trigonal MgHg₂Te₃ (space group P3m1) | PBEsol | atomic volume: 34.2 Å³/atom
orthorhombic GeSi₂C₂Sn (space group Imm2), pressurized to 9 GPa | PET-OMAD-S (machine-learned potential) | atomic volume: 14.1 Å³/atom